Calculated properties

SiO2 on Si(110), O atom (bonded to 2 Si at 1.56 to 1.83 Å with an angle of 173°; 3.6 Å from the defect's centre; 3.5 Å into the amorphous SiO2 from the interface) at an O dangling bond (backed by one Si) (charge -1; 5.8 Å into the amorphous SiO2 from the interface) in a stack; HSE06 (remark: one small model of the interface; atoms move off their sites); ground-state intrinsic atomic orbital (IAO) charge on the oxygen atom -0.94 e